Computed values

Within r2SCAN, tetragonal Zn2Pd6As (space group P42/mnm, no. 136) is found to have an avg. Bader vol. (Pd) of 15.9 Å^3, an avg. Bader vol. (Zn) of 11.1 Å^3 and an avg. Bader vol. (As) of 13.7 Å^3.
rhombohedral Ni2Co15Zr2 (space group R-3m, no. 166) was studied in r2SCAN, where its avg. Bader vol. (Zr) equals 13.7 Å^3, its avg. Bader vol. (Co) equals 11.9 Å^3 and its avg. Bader vol. (Ni) equals 11.9 Å^3.
tetragonal Rh2CaSiP (space group I4mm, no. 107) was studied in r2SCAN, where its avg. Bader vol. (Ca) equals 12.4 Å^3, its avg. Bader vol. (Rh) equals 18.2 Å^3, its avg. Bader vol. (Si) equals 13.4 Å^3 and its avg. Bader vol. (P) equals 18.1 Å^3.
Within r2SCAN, hexagonal Zn2FeTi6 (space group P-62m, no. 189) is found to have an avg. Bader vol. (Ti) of 13.1 Å^3, an avg. Bader vol. (Fe) of 20.6 Å^3 and an avg. Bader vol. (Zn) of 21.7 Å^3.
orthorhombic AuPdYCa (space group Amm2, no. 38) was studied in r2SCAN, where its avg. Bader vol. (Ca) equals 13.8 Å^3, its avg. Bader vol. (Y) equals 17.1 Å^3, its avg. Bader vol. (Pd) equals 30.4 Å^3 and its avg. Bader vol. (Au) equals 32.7 Å^3.
rhombohedral BiAu2Te (space group R-3m, no. 166) was studied in r2SCAN+rVV10, where its avg. Bader vol. (Au) equals 23.9 Å^3, its avg. Bader vol. (Bi) equals 24.2 Å^3 and its avg. Bader vol. (Te) equals 25.5 Å^3.
Cs3LaBi2O6 (space group P-3m1) was studied in r2SCAN+rVV10, where its avg. Bader vol. (Cs) equals 34.2 Å^3, its avg. Bader vol. (La) equals 18.5 Å^3, its avg. Bader vol. (Bi) equals 30.2 Å^3 and its avg. Bader vol. (O) equals 16.7 Å^3.
Within r2SCAN, orthorhombic Ga4Pd2Sr (space group Pnma, no. 62) is found to have an avg. Bader vol. (Sr) of 19.4 Å^3, an avg. Bader vol. (Pd) of 22.2 Å^3 and an avg. Bader vol. (Ga) of 17.5 Å^3.
orthorhombic V4Gd3LaO16 (space group C222, no. 21) was studied in r2SCAN, where its avg. Bader vol. (La) equals 17.4 Å^3, its avg. Bader vol. (Gd) equals 14.1 Å^3, its avg. Bader vol. (V) equals 7.5 Å^3 and its avg. Bader vol. (O) equals 15.6 Å^3.
monoclinic MoCr2O8 (space group Cm, no. 8) was studied in r2SCAN+U+rVV10, where its avg. Bader vol. (Cr) equals 6.9 Å^3, its avg. Bader vol. (Mo) equals 9.2 Å^3 and its avg. Bader vol. (O) equals 14.7 Å^3.
Within r2SCAN, tetragonal CuIr4Y2Ge3 (space group P-4m2, no. 115) is found to have an avg. Bader vol. (Y) of 14.9 Å^3, an avg. Bader vol. (Ir) of 22.3 Å^3, an avg. Bader vol. (Cu) of 12.6 Å^3 and an avg. Bader vol. (Ge) of 14.4 Å^3.
Within r2SCAN, orthorhombic PdRuLa2 (space group Amm2, no. 38) is found to have an avg. Bader vol. (La) of 23.0 Å^3, an avg. Bader vol. (Ru) of 25.6 Å^3 and an avg. Bader vol. (Pd) of 26.2 Å^3.
Within r2SCAN+rVV10, monoclinic Bi2Cu (space group C2/m, no. 12) is found to have an avg. Bader vol. (Cu) of 14.3 Å^3 and an avg. Bader vol. (Bi) of 29.8 Å^3.
trigonal Be8Os3Ti (space group P3m1, no. 156) was studied in r2SCAN, where its avg. Bader vol. (Ti) equals 8.8 Å^3, its avg. Bader vol. (Os) equals 25.9 Å^3 and its avg. Bader vol. (Be) equals 2.5 Å^3.
monoclinic Cu4Ni3Fe (space group C2/m, no. 12) was studied in r2SCAN, where its avg. Bader vol. (Fe) equals 10.6 Å^3, its avg. Bader vol. (Ni) equals 11.3 Å^3 and its avg. Bader vol. (Cu) equals 11.2 Å^3.
orthorhombic Pt3Pu2Si5 (space group Ibam, no. 72) was studied in r2SCAN, where its avg. Bader vol. (Pu) equals 19.7 Å^3, its avg. Bader vol. (Pt) equals 22.5 Å^3 and its avg. Bader vol. (Si) equals 13.2 Å^3.
tetragonal Pd5V4 (space group I4/mmm, no. 139) was studied in r2SCAN, where its avg. Bader vol. (V) equals 11.6 Å^3 and its avg. Bader vol. (Pd) equals 16.7 Å^3.
rhombohedral Mo3C2 (space group R-3c, no. 167) was studied in r2SCAN, where its avg. Bader vol. (Mo) equals 13.3 Å^3 and its avg. Bader vol. (C) equals 9.3 Å^3.
Within r2SCAN, La2PtAl (space group Amm2) is found to have an avg. Bader vol. (La) of 25.9 Å^3, an avg. Bader vol. (Pt) of 35.4 Å^3 and an avg. Bader vol. (Al) of 21.6 Å^3.
Rb2GeBr5Cl (space group I4mm) was studied in r2SCAN+rVV10, where its avg. Bader vol. (Rb) equals 27.8 Å^3, its avg. Bader vol. (Ge) equals 10.7 Å^3, its avg. Bader vol. (Br) equals 35.3 Å^3 and its avg. Bader vol. (Cl) equals 31.4 Å^3.
Within r2SCAN, orthorhombic Zn6Cu5Ir (space group Cmmm, no. 65) is found to have an avg. Bader vol. (Ir) of 19.0 Å^3, an avg. Bader vol. (Cu) of 12.4 Å^3 and an avg. Bader vol. (Zn) of 11.9 Å^3.
Within r2SCAN, tetragonal InY2Si2 (space group P4/mbm, no. 127) is found to have an avg. Bader vol. (Y) of 16.3 Å^3, an avg. Bader vol. (In) of 26.7 Å^3 and an avg. Bader vol. (Si) of 24.8 Å^3.
Within r2SCAN+U, Fr4Mn3F10 (space group I4/mmm) is found to have an avg. Bader vol. (Fr) of 34.7 Å^3, an avg. Bader vol. (Mn) of 10.3 Å^3 and an avg. Bader vol. (F) of 14.4 Å^3.
Within r2SCAN, HfRuIrGa (space group F-43m) is found to have an avg. Bader vol. (Hf) of 11.5 Å^3, an avg. Bader vol. (Ru) of 17.3 Å^3, an avg. Bader vol. (Ir) of 20.5 Å^3 and an avg. Bader vol. (Ga) of 11.8 Å^3.